Relaxed structures from a DFT study of a regular Si-O bond near the interface of orthorhombic HfO2(100) on amorphous SiO2

They can include metastable forms and reference structures, such as a clean host or a free molecule. Learned potentials proposed many of the starting structures, and made any amorphous part.

A reaction's end (H2Hf50O175Si37), relaxed in r2SCAN:
264
Lattice="11.2608 0 0 0.0512 11.2991 0 0 0 25.829" pbc="T T T"
O 9.662 7.97 0.002
O 11.165 10.226 0.041
O 6.724 1.082 0.125
O 2.883 6.021 0.101
O 4.95 7.655 0.195
O 9.289 1.897 0.272
O 0.372 6.772 0.288
O 7.259 8.846 0.269
O 4.872 4.138 0.403
O 2.459 10.921 0.363
Hf 2.421 1.837 0.939
Hf 9.101 4.109 0.939
Hf 1.118 4.975 0.965
Hf 3.567 9.303 1.065
Hf 4.63 5.883 1.244
Hf 11.274 8.57 1.178
Hf 6.831 10.696 1.238
Hf 5.898 2.792 1.337
Hf 10.44 0.613 1.43
Hf 8.216 7.372 1.393
O 8.777 10.702 1.743
O 4.249 1.585 1.763
O 10.895 3.678 1.83
O 6.571 6.171 1.846
O 1.882 8.415 1.867
O 0.974 1.077 2.44
O 7.699 3.31 2.401
O 2.045 3.377 2.435
O 5.347 10.042 2.374
O 9.919 7.892 2.543
O 3.222 5.552 2.605
O 8.886 5.579 2.558
O 4.184 7.865 2.615
O 6.491 1.008 2.711
O 11.02 10.185 2.665
O 0.745 6.103 2.918
O 5.32 3.975 3.021
O 7.514 8.611 2.989
O 3.048 10.661 3
O 9.793 1.616 3.108
Hf 4.623 0.502 3.583
Hf 0.297 2.83 3.599
Hf 7.062 5.086 3.621
Hf 2.454 7.292 3.59
Hf 9.271 9.65 3.699
Hf 5.665 8.547 3.935
Hf 7.947 1.803 4.005
Hf 3.454 4.049 3.987
Hf 10.297 6.273 4.001
Hf 1.291 10.828 3.962
O 3.52 1.95 4.444
O 5.827 6.486 4.445
O 10.34 4.213 4.503
O 1.274 8.736 4.476
O 8.098 11.044 4.513
O 0.541 1.276 5.005
O 7.307 3.55 5.034
O 9.565 8.068 5.037
O 5.083 10.307 4.992
O 2.777 5.792 5.074
O 1.707 3.523 5.202
O 8.472 5.797 5.176
O 3.944 8.045 5.201
O 10.705 10.332 5.241
O 6.187 1.281 5.302
O 9.161 2.008 5.748
O 4.686 4.228 5.697
O 0.213 6.496 5.707
O 6.949 8.774 5.669
O 2.492 11.034 5.699
Hf 4.599 6.312 6.238
Hf 0.109 8.591 6.24
Hf 2.329 1.784 6.255
Hf 9.118 4.063 6.263
Hf 6.871 10.841 6.254
Hf 10.367 0.626 6.596
Hf 5.869 2.864 6.637
Hf 1.4 5.098 6.63
Hf 8.126 7.386 6.569
Hf 3.682 9.633 6.569
O 10.946 3.919 7.146
O 6.455 6.159 7.055
O 1.953 8.527 7.105
O 4.142 1.716 7.181
O 8.679 10.786 7.16
O 0.877 1.111 7.567
O 3.187 5.628 7.641
O 9.912 7.914 7.618
O 5.43 10.203 7.616
O 7.661 3.401 7.678
O 8.811 5.646 7.797
O 4.331 7.924 7.765
O 11.04 10.157 7.788
O 2.035 3.349 7.912
O 6.544 1.14 7.952
O 0.811 6.208 8.318
O 7.549 8.528 8.299
O 9.799 1.71 8.435
O 5.275 3.911 8.386
O 3.119 10.751 8.372
Hf 2.555 7.398 8.817
Hf 9.241 9.686 8.844
Hf 4.764 0.64 8.93
Hf 0.242 2.857 8.933
Hf 6.99 5.156 8.852
Hf 1.271 10.729 9.127
Hf 10.242 6.38 9.162
Hf 5.711 8.695 9.223
Hf 7.945 1.903 9.326
Hf 3.445 3.987 9.344
O 5.772 6.582 9.579
O 1.209 8.673 9.615
O 10.312 4.308 9.782
O 8.303 11.199 9.973
O 0.754 1.195 10.065
O 3.578 1.894 10.071
O 2.778 5.801 10.181
O 9.62 8.12 10.207
O 5.21 10.445 10.207
O 8.43 5.936 10.344
O 10.709 10.328 10.322
O 7.343 3.681 10.355
O 3.896 8.177 10.371
O 6.23 1.446 10.618
O 1.662 3.534 10.637
O 4.759 4.255 10.942
O 7.005 8.895 10.916
O 0.063 6.509 11.025
O 9.172 2.198 11.142
Hf 4.54 6.42 11.239
O 2.208 10.696 11.162
Hf 9.068 4.254 11.439
Hf 0.175 8.616 11.409
Hf 2.182 1.449 11.525
Hf 9.912 0.369 11.628
Hf 6.698 10.882 11.659
Hf 8.246 7.51 11.773
Hf 1.377 5.308 11.923
Hf 5.882 3.026 12.079
O 6.415 6.293 12.071
O 1.87 8.102 12.255
O 0.25 1.462 12.532
O 10.901 4.061 12.48
O 3.313 5.513 12.612
Hf 3.273 9.444 12.563
O 8.423 11.03 12.595
O 9.884 8.151 12.846
O 8.789 5.753 12.939
O 4.675 7.762 12.922
O 10.971 10.282 12.905
O 3.324 0.566 13.088
O 5.968 1.211 13.069
O 7.445 3.753 13.19
O 5.234 10.233 13.151
Si 0.267 2.852 13.324
O 1.9 3.148 13.252
H 3.557 5.96 13.478
Si 6.112 7.171 13.459
O 7.303 8.207 13.482
O 4.441 3.26 13.597
Si 4.786 0.387 13.821
O 1.114 5.894 13.852
Si 10.225 9.294 13.973
Si 7.803 5.111 14.082
Si 3.078 3.326 14.445
O 6.46 5.965 14.527
O 2.753 9.211 14.543
H 3.702 7.536 14.724
O 10.921 2.716 14.763
O 3.683 6.572 14.83
O 0.152 8.778 14.914
O 9.037 9.643 15.024
Si 2.133 6.028 15.089
O 2.83 2.062 15.442
O 2.579 4.508 15.436
O 8.662 4.959 15.439
O 4.821 0.537 15.453
Si 1.605 8.723 15.594
O 0.245 0.349 15.94
Si 10.962 1.852 16.119
O 1.681 7.175 16.134
Si 4.074 1.667 16.389
O 9.319 7.399 16.384
O 9.416 1.693 16.536
O 4.974 3.035 16.528
Si 8.98 8.99 16.522
Si 9.306 5.809 16.671
O 1.543 9.639 16.938
O 10.739 5.125 17.017
O 0.531 2.742 17.184
Si 0.274 10.601 17.199
O 7.529 9.175 17.279
O 7.414 3.043 17.373
O 10.138 9.769 17.368
Si 5.936 3.527 17.737
O 3.63 1.285 17.91
Si 8.679 2.206 17.867
Si 11.045 3.893 18.046
O 8.512 5.554 18.035
O 5.961 5.112 18.091
O 0.366 0.243 18.516
O 8.218 0.917 18.7
O 9.718 3.167 18.668
Si 6.915 8.913 18.782
Si 7.207 5.793 18.917
O 5.477 2.716 19.052
O 7.137 7.369 19.136
O 0.709 4.386 19.247
O 5.331 9.104 19.165
Si 4.182 1.811 19.368
O 1.301 6.949 19.649
O 7.714 9.881 19.794
O 0.658 9.462 19.892
Si 8.365 0.008 20.017
Si 0.2 10.988 20.021
O 4.675 0.536 20.197
Si 1.171 5.478 20.314
O 3.223 2.653 20.391
O 7.395 5.086 20.352
O 9.93 11.057 20.45
Si 1.52 8.289 20.535
O 3.068 8.743 20.539
Si 4.675 8.816 20.641
O 2.625 5.124 20.889
O 0.967 0.528 21.109
O 7.71 0.824 21.216
O 5.047 4.348 21.174
O 5.238 7.453 21.314
Si 3.532 3.915 21.406
Si 6.551 4.62 21.644
O 0.168 5.557 21.589
Si 4.658 0.188 21.782
O 5.103 9.929 21.751
O 0.888 8.033 22.012
O 7.212 3.265 22.198
O 3.207 0.39 22.389
Si 7.149 1.679 22.424
Si 1.648 0.688 22.55
O 5.64 1.141 22.646
O 6.493 5.753 22.802
Si 0.402 6.666 22.758
Si 5.489 7.025 22.86
O 3.353 3.707 23.009
O 1.381 2.165 23.151
O 4.095 6.717 23.6
O 10.321 6.74 23.644
O 1.166 10.901 23.639
O 8.081 1.419 23.73
O 1.613 6.3 23.747
O 6.221 8.204 23.722
Si 2.517 2.865 24.118
Si 2.82 6.983 24.598
O 3.327 1.747 24.933
O 2.664 8.505 25.119
Si 7.921 1.925 25.233
Si 10.159 6.423 25.238
Si 5.896 8.683 25.212
Si 1.142 11.069 25.229
O 1.891 3.583 25.488
O 10.664 4.783 25.502
O 7.433 3.424 25.596
O 5.223 10.111 25.585
O 0.598 1.24 25.755
O 8.614 5.877 25.789

A reaction's end (H2Hf50O175Si37), relaxed in r2SCAN:
264
Lattice="11.2608 0 0 0.0512 11.2991 0 0 0 25.829" pbc="T T T"
O 9.635 8.004 0.011
O 11.151 10.252 0.03
O 6.697 1.1 0.134
O 2.863 6.037 0.17
O 4.926 7.662 0.213
O 9.262 1.924 0.291
O 0.327 6.784 0.335
O 7.227 8.862 0.266
O 4.847 4.158 0.424
O 2.437 10.936 0.388
Hf 2.401 1.86 0.944
Hf 9.069 4.135 0.945
Hf 1.081 4.973 0.945
Hf 3.538 9.314 1.083
Hf 11.247 8.604 1.184
Hf 6.801 10.711 1.246
Hf 4.613 5.895 1.284
Hf 10.419 0.635 1.431
Hf 5.874 2.809 1.352
Hf 8.192 7.402 1.403
O 8.751 10.72 1.743
O 4.222 1.608 1.782
O 10.861 3.698 1.833
O 6.551 6.198 1.869
O 1.847 8.437 1.891
O 0.948 1.107 2.448
O 7.672 3.336 2.414
O 2.017 3.414 2.43
O 5.32 10.068 2.395
O 8.859 5.604 2.569
O 4.15 7.897 2.64
O 9.894 7.919 2.553
O 6.465 1.03 2.717
O 3.227 5.583 2.667
O 10.994 10.211 2.669
O 0.725 6.114 2.948
O 5.295 3.994 3.04
O 7.481 8.637 2.999
O 3.018 10.684 3.021
O 9.764 1.632 3.116
Hf 4.596 0.526 3.597
Hf 0.265 2.857 3.605
Hf 7.032 5.111 3.636
Hf 2.416 7.311 3.608
Hf 9.239 9.676 3.706
Hf 7.918 1.825 4.01
Hf 3.421 4.071 4.012
Hf 10.268 6.293 4.008
Hf 5.632 8.571 3.956
Hf 1.261 10.852 3.972
O 3.476 1.97 4.454
O 10.294 4.23 4.511
O 5.796 6.507 4.473
O 1.241 8.759 4.496
O 8.059 11.066 4.521
O 0.503 1.301 5.015
O 7.267 3.572 5.049
O 9.526 8.091 5.044
O 5.041 10.33 5.013
O 2.732 5.819 5.114
O 1.666 3.55 5.21
O 8.431 5.821 5.195
O 3.919 8.064 5.237
O 10.669 10.354 5.245
O 6.144 1.308 5.299
O 4.646 4.256 5.724
O 0.163 6.518 5.728
O 6.91 8.8 5.686
O 2.447 11.052 5.719
O 9.116 2.03 5.758
Hf 2.292 1.807 6.263
Hf 9.066 4.086 6.276
Hf 4.551 6.336 6.263
Hf 0.07 8.613 6.251
Hf 6.821 10.867 6.264
Hf 10.32 0.642 6.595
Hf 5.834 2.88 6.648
Hf 1.356 5.124 6.647
Hf 8.083 7.411 6.578
Hf 3.635 9.651 6.599
O 6.395 6.208 7.101
O 1.91 8.522 7.123
O 4.109 1.737 7.175
O 10.893 3.958 7.156
O 8.636 10.791 7.153
O 0.83 1.14 7.582
O 9.863 7.939 7.625
O 5.394 10.211 7.639
O 7.61 3.434 7.702
O 3.147 5.645 7.68
O 8.749 5.671 7.813
O 4.265 7.949 7.836
O 10.997 10.181 7.798
O 6.501 1.161 7.94
O 1.984 3.382 7.908
O 0.764 6.24 8.344
O 7.498 8.529 8.331
O 9.737 1.738 8.421
O 5.238 3.94 8.419
O 3.067 10.778 8.367
Hf 4.724 0.647 8.934
Hf 0.181 2.881 8.926
Hf 6.923 5.206 8.887
Hf 2.498 7.409 8.857
Hf 9.188 9.712 8.856
Hf 1.216 10.795 9.128
Hf 10.166 6.411 9.162
Hf 7.898 1.926 9.326
Hf 3.413 4.032 9.326
Hf 5.679 8.679 9.274
O 1.206 8.737 9.64
O 5.671 6.578 9.67
O 10.27 4.336 9.809
O 8.218 11.216 9.93
O 3.507 1.955 9.961
O 0.619 1.227 10.093
O 2.715 5.822 10.237
O 9.559 8.15 10.214
O 5.126 10.437 10.235
O 10.661 10.352 10.332
O 7.269 3.71 10.389
O 8.374 5.963 10.371
O 3.865 8.172 10.509
O 6.148 1.459 10.591
O 1.589 3.538 10.597
O 4.627 4.291 11.036
O 11.254 6.55 11.003
O 6.96 8.92 10.952
O 9.104 2.204 11.139
O 2.248 10.82 11.1
Hf 4.448 6.385 11.416
Hf 0.129 8.647 11.415
Hf 2.166 1.56 11.485
Hf 9.008 4.27 11.47
Hf 6.711 10.933 11.636
Hf 9.96 0.42 11.657
Hf 1.227 5.263 11.822
Hf 8.21 7.543 11.821
Hf 5.898 3.049 12.083
O 6.364 6.332 12.137
O 1.821 8.211 12.277
Hf 3.348 9.479 12.264
O 10.814 3.987 12.492
O 0.289 1.486 12.603
O 8.445 11.037 12.555
O 3.009 5.792 12.805
O 3.475 1.02 12.922
O 9.874 8.168 12.862
O 10.979 10.297 12.907
O 8.767 5.793 12.959
O 5.171 10.355 13.044
O 6.088 1.266 13.099
O 4.608 7.717 13.143
O 1.901 3.29 13.229
O 7.468 3.787 13.201
Si 0.287 2.88 13.397
O 7.28 8.241 13.531
O 4.548 3.434 13.562
Si 6.09 7.198 13.551
Si 4.785 0.51 13.745
O 0.796 5.85 13.752
Si 10.325 9.267 13.994
Si 7.816 5.135 14.124
O 2.73 9.857 14.14
Si 3.166 3.505 14.347
Si 2.277 6.129 14.282
O 6.474 5.98 14.599
O 0.336 8.707 14.806
O 11.025 2.71 14.866
Si 1.907 8.922 15.149
O 9.199 9.61 15.104
O 2.886 4.887 15.15
O 2.564 7.431 15.169
O 4.741 0.666 15.371
O 2.845 2.354 15.443
O 8.713 4.976 15.455
O 0.393 0.309 15.958
Si 11.036 1.777 16.187
Si 4.093 1.831 16.332
O 9.515 7.353 16.405
O 5.067 3.14 16.456
O 9.475 1.578 16.565
Si 9.214 8.942 16.598
Si 9.416 5.768 16.695
O 1.84 9.527 16.669
O 10.807 5.01 17.043
H 3.028 4.889 17.081
Si 0.604 10.467 17.126
O 0.556 2.624 17.321
O 7.464 3.124 17.264
O 7.789 9.146 17.397
O 10.457 9.664 17.371
Si 5.995 3.617 17.696
O 3.663 1.415 17.841
Si 8.639 2.187 17.806
O 3.198 4.788 18.029
Si 11.043 3.803 18.122
O 6.083 5.2 18.096
O 8.63 5.585 18.08
H 3.749 5.545 18.251
O 0.946 11.281 18.485
O 7.977 0.971 18.627
O 9.674 3.093 18.668
Si 7.069 8.917 18.862
O 5.538 2.793 19.005
Si 7.332 5.82 18.97
O 5.448 9.052 19.132
Si 4.227 1.899 19.305
O 7.308 7.388 19.28
O 0.596 4.3 19.392
O 1.258 6.9 19.672
Si 8.405 0.115 19.924
O 7.771 9.956 19.883
Si 0.325 10.946 19.939
O 10.037 11.293 19.965
O 4.707 0.581 20.095
O 0.511 9.365 20.091
O 3.278 2.674 20.387
O 7.456 5.065 20.385
Si 1.142 5.434 20.361
O 3.064 8.741 20.357
Si 1.534 8.234 20.555
Si 4.672 8.799 20.56
O 2.598 5.118 20.956
O 0.965 0.486 21.117
O 7.977 0.929 21.229
O 5.061 4.404 21.156
O 5.164 7.446 21.31
Si 3.559 3.927 21.41
Si 4.68 0.204 21.672
Si 6.562 4.643 21.66
O 0.155 5.545 21.651
O 5.063 9.934 21.651
O 1.103 7.94 22.094
O 7.193 3.288 22.247
O 3.253 0.444 22.332
Si 7.225 1.693 22.399
Si 1.687 0.693 22.53
O 5.737 1.082 22.522
O 6.482 5.795 22.801
Si 0.449 6.63 22.817
Si 5.441 7.04 22.858
O 3.413 3.685 23.016
O 1.408 2.172 23.129
O 4.064 6.706 23.624
O 1.229 10.916 23.644
O 10.35 6.799 23.668
O 6.151 8.24 23.714
O 8.082 1.43 23.754
O 1.595 6.203 23.86
Si 2.534 2.87 24.11
Si 2.805 6.966 24.643
O 3.321 1.749 24.948
O 2.631 8.495 25.143
Si 7.896 1.944 25.247
Si 5.856 8.697 25.218
Si 1.139 11.092 25.23
Si 10.137 6.455 25.25
O 1.885 3.596 25.473
O 10.63 4.801 25.496
O 7.405 3.444 25.608
O 5.184 10.122 25.607
O 0.583 1.262 25.754
O 8.591 5.908 25.797

A reaction's end (H2Hf50O175Si37), relaxed in r2SCAN:
264
Lattice="11.2608 0 0 0.0512 11.2991 0 0 0 25.829" pbc="T T T"
O 11.158 10.221 0.017
O 6.705 1.069 0.122
O 2.861 6.009 0.156
O 4.921 7.639 0.203
O 9.269 1.898 0.29
O 0.332 6.753 0.316
O 7.228 8.831 0.259
O 4.846 4.127 0.422
O 2.445 10.914 0.372
Hf 2.408 1.833 0.93
Hf 9.073 4.105 0.943
Hf 1.081 4.945 0.945
Hf 3.541 9.293 1.083
Hf 11.255 8.571 1.169
Hf 6.809 10.683 1.237
Hf 5.878 2.779 1.347
Hf 4.614 5.871 1.27
Hf 10.427 0.604 1.423
Hf 8.196 7.37 1.393
O 8.76 10.687 1.732
O 4.229 1.57 1.762
O 10.867 3.668 1.829
O 6.553 6.166 1.859
O 1.851 8.405 1.885
O 0.958 1.075 2.436
O 7.68 3.302 2.409
O 2.024 3.383 2.42
O 5.328 10.032 2.381
O 9.903 7.885 2.538
O 8.864 5.574 2.558
O 4.155 7.865 2.631
O 6.473 0.998 2.706
O 3.238 5.549 2.66
O 11.003 10.177 2.658
O 0.733 6.081 2.936
O 5.303 3.95 3.04
O 7.491 8.602 2.991
O 3.026 10.646 3.001
O 9.774 1.598 3.107
Hf 4.604 0.492 3.585
Hf 0.275 2.823 3.597
Hf 7.038 5.077 3.629
Hf 2.425 7.277 3.601
Hf 9.251 9.639 3.697
Hf 5.641 8.536 3.945
Hf 7.927 1.791 4.004
Hf 3.429 4.036 4.007
Hf 10.275 6.261 3.998
Hf 1.27 10.817 3.96
O 3.48 1.935 4.434
O 10.302 4.196 4.499
O 5.799 6.47 4.462
O 1.256 8.724 4.492
O 8.07 11.031 4.508
O 0.512 1.264 5.003
O 7.279 3.539 5.044
O 9.537 8.056 5.032
O 5.051 10.294 4.993
O 2.741 5.785 5.111
O 1.675 3.516 5.203
O 8.439 5.789 5.175
O 3.927 8.027 5.225
O 10.684 10.315 5.238
O 6.157 1.276 5.288
O 4.654 4.221 5.723
O 0.17 6.481 5.72
O 6.919 8.762 5.674
O 2.457 11.019 5.701
O 9.128 1.99 5.751
Hf 0.087 8.575 6.25
Hf 2.299 1.772 6.251
Hf 9.081 4.053 6.263
Hf 4.559 6.303 6.259
Hf 6.834 10.83 6.252
Hf 10.333 0.598 6.587
Hf 5.847 2.846 6.641
Hf 1.366 5.095 6.649
Hf 8.096 7.376 6.564
Hf 3.635 9.61 6.583
O 4.122 1.699 7.143
O 10.909 3.913 7.143
O 6.411 6.164 7.079
O 1.916 8.482 7.128
O 8.648 10.742 7.143
O 0.845 1.102 7.572
O 9.872 7.904 7.614
O 5.395 10.172 7.607
O 7.627 3.394 7.694
O 3.164 5.609 7.684
O 8.766 5.635 7.778
O 4.266 7.92 7.822
O 11.014 10.144 7.801
O 6.513 1.12 7.921
O 1.999 3.351 7.905
O 0.784 6.202 8.346
O 7.501 8.484 8.331
O 9.756 1.685 8.409
O 5.254 3.895 8.436
O 3.07 10.738 8.351
Hf 4.722 0.606 8.897
Hf 0.199 2.839 8.917
Hf 6.942 5.179 8.87
Hf 2.523 7.366 8.886
Hf 9.202 9.654 8.856
Hf 1.231 10.748 9.138
Hf 10.167 6.37 9.155
Hf 7.929 1.867 9.291
Hf 3.417 4.013 9.318
Hf 5.676 8.637 9.254
O 5.65 6.533 9.605
O 1.229 8.71 9.666
O 10.275 4.275 9.777
O 3.508 1.916 9.905
O 8.213 11.161 9.912
O 0.628 1.181 10.092
O 9.538 8.091 10.205
O 5.156 10.41 10.189
O 2.759 5.785 10.259
O 8.408 5.892 10.322
O 10.667 10.305 10.338
O 7.272 3.647 10.367
O 3.894 8.123 10.509
O 6.16 1.415 10.563
O 1.606 3.506 10.595
O 11.264 6.491 10.982
O 6.907 8.874 10.998
O 9.111 2.16 11.128
O 4.555 4.161 11.12
O 2.355 10.833 11.126
Hf 0.063 8.573 11.417
Hf 2.206 1.55 11.458
Hf 9.031 4.236 11.454
Hf 4.598 6.333 11.477
Hf 6.712 10.894 11.614
Hf 9.979 0.382 11.66
Hf 1.289 5.264 11.815
Hf 5.968 3.005 11.938
Hf 8.046 7.425 11.881
O 6.448 6.082 11.974
Hf 3.359 9.363 12.24
O 1.782 8.166 12.268
O 10.846 3.972 12.447
O 8.44 11.009 12.537
O 0.333 1.461 12.597
O 3.583 1.321 12.932
O 3.06 5.787 12.861
O 9.801 8.135 12.854
O 10.957 10.255 12.905
O 8.795 5.723 12.955
O 5.098 10.436 12.998
O 6.143 1.304 13.097
O 4.682 7.728 13.067
O 7.452 3.729 13.172
O 1.898 3.326 13.269
Si 0.284 2.865 13.368
O 7.264 8.064 13.636
Si 4.812 0.593 13.719
O 0.791 5.88 13.719
O 4.593 3.618 13.823
Si 7.716 5.129 14.037
Si 10.272 9.225 13.978
O 2.692 9.874 14.089
H 5.08 4.365 14.248
Si 5.894 7.451 14.174
Si 2.254 6.149 14.289
Si 3.049 3.538 14.461
O 6.267 5.81 14.474
O 10.976 2.698 14.823
O 0.295 8.68 14.795
O 2.568 7.474 15.145
Si 1.863 8.953 15.103
O 9.166 9.614 15.095
O 2.782 4.918 15.234
O 4.757 0.725 15.353
O 8.549 5.041 15.43
O 2.798 2.334 15.495
O 5.451 8.06 15.608
O 0.359 0.314 15.934
H 4.537 7.907 15.865
Si 10.992 1.777 16.151
Si 4.076 1.824 16.357
O 9.458 7.367 16.407
O 9.438 1.576 16.549
O 4.968 3.192 16.531
Si 9.178 8.958 16.593
O 1.817 9.552 16.628
Si 9.315 5.779 16.655
O 10.707 4.996 16.959
Si 0.577 10.477 17.104
O 7.426 3.101 17.238
O 0.514 2.639 17.273
O 7.778 9.191 17.414
O 10.438 9.669 17.355
Si 5.985 3.614 17.722
Si 8.614 2.182 17.796
O 3.679 1.363 17.861
Si 10.993 3.825 18.057
O 6.033 5.185 18.125
O 8.572 5.58 18.065
O 0.924 11.289 18.464
O 7.961 0.971 18.628
O 9.648 3.104 18.649
Si 7.038 8.931 18.857
O 5.54 2.765 19.02
Si 7.288 5.83 18.973
O 5.421 9.069 19.147
Si 4.249 1.845 19.325
O 0.619 4.355 19.27
O 7.274 7.399 19.269
O 1.25 6.91 19.654
Si 8.389 0.109 19.922
O 7.745 9.957 19.894
Si 0.311 10.946 19.922
O 10.024 11.29 19.957
O 4.74 0.55 20.127
O 0.499 9.366 20.073
Si 1.129 5.438 20.323
O 3.273 2.653 20.354
O 7.436 5.073 20.388
O 3.047 8.743 20.38
Si 1.516 8.236 20.55
Si 4.657 8.788 20.573
O 2.597 5.087 20.867
O 0.962 0.475 21.101
O 7.968 0.928 21.225
O 5.05 4.374 21.159
O 5.155 7.428 21.305
Si 3.542 3.908 21.386
O 0.159 5.512 21.622
Si 4.685 0.179 21.708
Si 6.549 4.628 21.66
O 5.042 9.905 21.689
O 1.061 7.923 22.078
O 7.185 3.274 22.243
O 3.247 0.454 22.325
Si 7.226 1.68 22.406
Si 1.675 0.677 22.521
O 5.744 1.055 22.555
O 6.465 5.774 22.805
Si 0.436 6.6 22.799
Si 5.432 7.024 22.854
O 3.362 3.681 22.987
O 1.38 2.151 23.123
O 4.054 6.693 23.615
O 1.23 10.889 23.629
O 8.101 1.421 23.748
O 10.337 6.747 23.651
O 6.151 8.219 23.708
O 1.593 6.184 23.834
Si 2.51 2.853 24.097
Si 2.794 6.946 24.635
O 3.313 1.735 24.922
O 2.617 8.473 25.139
Si 7.904 1.919 25.245
Si 10.136 6.42 25.24
Si 5.856 8.674 25.213
Si 1.144 11.063 25.217
O 1.876 3.574 25.463
O 10.631 4.769 25.492
O 7.407 3.416 25.608
O 5.186 10.099 25.598
O 0.587 1.232 25.742
O 8.591 5.876 25.788
O 9.638 7.971 25.825
